Computed values

According to vdW-DF2, the (0 0 1) face of IrPd₈ [I4/mmm] (5.8 Å thick film) has a mean density of states in a window of roughly ±0.2 eV centred on E_F of 2.100 states/eV per atom.

At the HSE06 hybrid DFT level, FeCu2Al4 [R-3m] shows a mean density of states in a window of roughly ±0.2 eV centred on E_F of 0.217 states/eV per atom.

At the DFT (PBEsol) level, the (1 1 0) face of RhSn₄ [Ccce] (5.5 Å thick film) shows a mean density of states in a window of roughly ±0.2 eV centred on E_F of 0.485 states/eV per atom.

At the BEEF-vdW level, the (10-10) surface of BaNi2Ge [P63/mmc] (10.7 Å film) (remark: doubtful) shows a mean density of states in a window of roughly ±0.2 eV centred on E_F of 0.760 states/eV per atom.

According to r2SCAN+D3(BJ)+SOC, MgPt3 [Pm-3m] has a mean density of states in a window of roughly ±0.2 eV centred on E_F of 0.879 states/eV per atom and a mean Fermi speed of 4.046 10⁵ m/s.

At the DFT-LDA level, the (1 0 0) face of W₃Al₈ [C2/m] (13.4 Å thick film) shows a mean density of states in a window of roughly ±0.2 eV centred on E_F of 0.479 states/eV per atom.

At the r2SCAN meta-GGA level, the (100) surface of CaTi2Ga4 [I4/mmm] (6.8 Å film) shows a mean density of states in a window of roughly ±0.2 eV centred on E_F of 0.727 states/eV per atom.

At the rev-vdW-DF2 level, the (0 0 1) face of B19 VPt (14.2 Å thick film) shows a mean density of states in a window of roughly ±0.2 eV centred on E_F of 1.172 states/eV per atom.

At the DFT (PBEsol) level, the (0 0 1) face of HfRhAs [Pnma] (11.3 Å thick film) shows a mean density of states in a window of roughly ±0.2 eV centred on E_F of 0.413 states/eV per atom.

According to SG4, an ultrathin sheet of PtTe₂ [P6₃mc] (4L) has a mean density of states in a window of roughly ±0.2 eV centred on E_F of 0.331 states/eV per atom.

According to HSE06 hybrid DFT, Cu3Au-type VPt₃ has a mean density of states in a window of roughly ±0.2 eV centred on E_F of 0.526 states/eV per atom, a spin polarisation near the Fermi level of 17.75 % and a largest atomic spin magnetic moment of 1.865 μ_B. When VPt3 (phase not stated) is measured, the ordered moment is 1 μB (for V, 1.7 K, atomically ordered).

At the DFT-LDA level, the (112̄0) face of Ti₂GaC [R3̄m] (6.1 Å thick film) shows a mean density of states in a window of roughly ±0.2 eV centred on E_F of 0.846 states/eV per atom.

According to HSEsol, the (0 0 1) face of CoNi₂Se₄ [C2/m] (15.9 Å thick film) has a mean density of states in a window of roughly ±0.2 eV centred on E_F of 0.484 states/eV per atom.

At the EV93 level, the (101̄0) face of BaRh₂Sb [R3̄m] (5.2 Å thick film) shows a mean density of states in a window of roughly ±0.2 eV centred on E_F of 0.850 states/eV per atom.

According to HSE12s, the (11-20) surface of InSnBi [P3m1] (6.8 Å film) (remark: doubtful) has a mean density of states in a window of roughly ±0.2 eV centred on E_F of 0.274 states/eV per atom.

At the DFT-LDA level, the (1 0 0) face of Ni₂CuIn [I4̄m2] (9.3 Å thick film) shows a mean density of states in a window of roughly ±0.2 eV centred on E_F of 0.759 states/eV per atom.

At the r2SCAN meta-GGA level, the (001) surface of AuCuIn [I4/mmm] (20.4 Å film) (remark: doubtful) shows a mean density of states in a window of roughly ±0.2 eV centred on E_F of 0.323 states/eV per atom.

According to r2SCAN meta-GGA, a (110) surface slab of Sr₂PdAg (film thickness ~13 Å) (remark: doubtful) has a mean density of states in a window of roughly ±0.2 eV centred on E_F of 0.523 states/eV per atom.

According to DFT (PBEsol), a (110) surface slab of WNi₂ (approx. thickness: 11 Å, orientation: {111} (parent cubic basis), substitution: Co for outermost Ni) has a mean density of states in a window of roughly ±0.2 eV centred on E_F of 1.014 states/eV per atom and a spin polarisation near the Fermi level of -17.95 %.

According to HSE06 hybrid DFT, a (10-10) film of Cu7Zn2 (about 12 Å thick, with Ni for the outermost Cu) has a mean density of states in a window of roughly ±0.2 eV centred on E_F of 0.288 states/eV per atom.

At the DFT (PBEsol) level, the (1 0 1) face of CaTaGe [P4/nmm] (7.2 Å thick film) shows a mean density of states in a window of roughly ±0.2 eV centred on E_F of 0.780 states/eV per atom.

At the HSE06 hybrid DFT level, the (1 0 0) face of Hf₄TiN₅ [I4/m] (10.6 Å thick film) shows a mean density of states in a window of roughly ±0.2 eV centred on E_F of 0.315 states/eV per atom.

According to HSE03, the (1 0 1) face of CoNbGe₂ [P4/nmm] (13.5 Å thick film) has a mean density of states in a window of roughly ±0.2 eV centred on E_F of 0.419 states/eV per atom.

At the HSE06 hybrid DFT level, Ti₂VC₂ [C2/m] shows a mean density of states in a window of roughly ±0.2 eV centred on E_F of 0.394 states/eV per atom.

At the r2SCAN meta-GGA level, the (110) surface of Pt3Si [C2/m] (13.6 Å film) shows a mean density of states in a window of roughly ±0.2 eV centred on E_F of 0.469 states/eV per atom.

According to HISS, the (1 0 0) face of WPt₅ [Cmmm] (7.8 Å thick film) has a mean density of states in a window of roughly ±0.2 eV centred on E_F of 0.501 states/eV per atom.

According to HSE06 hybrid DFT, the (1 0 0) face of Sc₅GeTe₅ [C2/m] (18.1 Å thick film) has a mean density of states in a window of roughly ±0.2 eV centred on E_F of 0.316 states/eV per atom.

At the DFT (PBEsol) level, the (1 1 0) face of AgIn₄ [I4/m] (9.8 Å thick film) (remark: doubtful: the k-mesh, or the interpolation on it, may be too coarse) shows a mean density of states in a window of roughly ±0.2 eV centred on E_F of 0.459 states/eV per atom.

At the HSEsol level, Nb₈Ir [Fmmm] shows a mean density of states in a window of roughly ±0.2 eV centred on E_F of 0.762 states/eV per atom.

At the HSEsol level, Zr₃In [P6₃/mmc] shows a mean density of states in a window of roughly ±0.2 eV centred on E_F of 0.647 states/eV per atom.

According to HSE06 hybrid DFT, a (100) surface slab of Ta₃WMo₂ (approximately 9 Å thick, indexed in the ordered unit cell, with Ru on the outermost Mo sites) (remark: doubtful) has a mean density of states in a window of roughly ±0.2 eV centred on E_F of 0.623 states/eV per atom.

According to rVV10, an ultrathin sheet of Hf₂TiTe₆ [R3̄] (1-layer) (remark: doubtful: the k-mesh, or the interpolation on it, may be too coarse) has a mean density of states in a window of roughly ±0.2 eV centred on E_F of 0.465 states/eV per atom.